First-principles data

Formula  Case  Method  Remark  Lower limit of log10 of the uptake rate on Ru(0001) over that on TiO2 (150 °C)  Upper limit of log10 of the uptake rate on Ru(0001) over that on TiO2 (150 °C)
bare ruthenium(0001) versus amorphous TiO2, OH coverage 4.1 nm⁻²  initial uptake of tricarbonyl(trimethylenemethane)ruthenium after the inhibitor acetylacetone (enol) (100 Pa; a full layer wherever it stays), precursor supplied at 10 Pa  transition-state theory on optB88-vdW//r2SCAN+rVV10 (no better than guessing on published processes)  r2SCAN+rVV10 missed its lab check on sticking probabilities; first steps on ideal surfaces, not a film's selectivity; one patch of a glass that a learned potential made; the limits are for a further step that takes 1 s or no time; this approach missed its lab check on selectivity; uptake on Ru(0001) is rough  0.9  3.9